{"compound": "BiGa₃N₄", "space_group": "Pmm2", "method": "PET-OMat-S (machine-learned potential)", "softest optical mode frequency at q = 0 (negative if unstable) [1/cm]": 79.87}
{"compound": "ZrPd₈", "space_group": "I4/mmm", "method": "PET-OMat-S (machine-learned potential)", "softest optical mode frequency at q = 0 (negative if unstable) [1/cm]": 117.3}
{"compound": "MnSTe", "space_group": "F4̄3m", "method": "HSE06", "softest optical mode frequency at q = 0 (negative if unstable) [1/cm]": 108.0}
{"compound": "Ba2PtCuAl4", "space_group": "Amm2", "method": "r²SCAN", "softest optical mode frequency at q = 0 (negative if unstable) [1/cm]": 55.08}
{"compound": "BeHgCuTe₃", "space_group": "Imm2", "method": "PET-OMat-S (machine-learned potential)", "softest optical mode frequency at q = 0 (negative if unstable) [1/cm]": 35.88}
{"compound": "Cs₄Cu₄Tl₄BiSb₃", "space_group": "R3m", "method": "PET-OMat-S (machine-learned potential)", "softest optical mode frequency at q = 0 (negative if unstable) [1/cm]": 28.18}
{"compound": "LaAu₂Zn₂", "space_group": "I4/mmm", "method": "PBEsol", "softest optical mode frequency at q = 0 (negative if unstable) [1/cm]": 56.22}
{"compound": "Ag₇Ga", "space_group": "Pmmm", "method": "PET-OMAD-S (machine-learned potential)", "softest optical mode frequency at q = 0 (negative if unstable) [1/cm]": 57.62}
{"compound": "TaS₂", "system": "atomically thin sheet", "method": "r²SCAN", "softest optical mode frequency at q = 0 (negative if unstable) [1/cm]": 218.6}
{"compound": "Sc₆C", "space_group": "P3̄1m", "method": "PET-OMAD-S (machine-learned potential)", "softest optical mode frequency at q = 0 (negative if unstable) [1/cm]": 125.1}
{"compound": "Ta₂FeCo₂", "space_group": "Immm", "method": "EAM (force field)", "remark": "doubtful: it relaxed to a cell whose proportions differ from the given one's by over 8%", "softest optical mode frequency at q = 0 (negative if unstable) [1/cm]": 45.60}
{"compound": "C16H4F6P2O2", "space_group": "P-1", "method": "rVV10", "softest optical mode frequency at q = 0 (negative if unstable) [1/cm]": 34.33}
{"compound": "PbSn₄O₉", "space_group": "C2", "method": "PBEsol", "softest optical mode frequency at q = 0 (negative if unstable) [1/cm]": 25.04, "mean high-frequency relative permittivity": 4.466, "polarization-averaged long-wavelength refractive index": 2.113}
{"compound": "C₁₄H₁₄N₄O₆", "space_group": "P1̄", "method": "rVV10", "softest optical mode frequency at q = 0 (negative if unstable) [1/cm]": 44.79}
{"compound": "Ca2AlNbO6", "space_group": "Fm-3m", "method": "PBEsol", "softest optical mode frequency at q = 0 (negative if unstable) [1/cm]": -194.1, "mean high-frequency relative permittivity": 4.672, "polarization-averaged long-wavelength refractive index": 2.161, "optical anisotropy Δn (ne − no)": 0.000}
{"compound": "In₂B₃As₃Sb₂", "space_group": "Imm2", "method": "PET-OMat-S (machine-learned potential)", "softest optical mode frequency at q = 0 (negative if unstable) [1/cm]": 22.89}
{"compound": "Li₃N", "space_group": "P6/mmm", "system": "+2% biaxial strain parallel to (0001)", "method": "r²SCAN", "remark": "doubtful: two programs disagree under PBEsol", "softest optical mode frequency at q = 0 (negative if unstable) [1/cm]": 66.60}
{"compound": "CuAl₃P₂S₂", "space_group": "P4̄m2", "method": "PBEsol+U+SOC", "softest optical mode frequency at q = 0 (negative if unstable) [1/cm]": 81.81}
{"compound": "Sc₂FeIr", "space_group": "P4/mmm", "method": "PBEsol", "softest optical mode frequency at q = 0 (negative if unstable) [1/cm]": 131.4}
{"compound": "La₂MnPd₃P₄", "space_group": "P4̄m2", "method": "SevenNet-0 (machine-learned potential)", "remark": "not the ground state", "softest optical mode frequency at q = 0 (negative if unstable) [1/cm]": 46.13}
{"compound": "C₆H₁₀O₃", "space_group": "P3₂", "method": "rVV10", "softest optical mode frequency at q = 0 (negative if unstable) [1/cm]": 34.97}
{"compound": "Ir₃Ni₄", "space_group": "Imm2", "method": "SevenNet-0 (machine-learned potential)", "softest optical mode frequency at q = 0 (negative if unstable) [1/cm]": 41.98}
{"compound": "KDyTe₂", "space_group": "R3̄m", "method": "PBEsol", "softest optical mode frequency at q = 0 (negative if unstable) [1/cm]": 88.84}
{"compound": "CrIr2Ge", "space_group": "Fm-3m", "method": "PET-OMat-S (machine-learned potential)", "softest optical mode frequency at q = 0 (negative if unstable) [1/cm]": 71.47}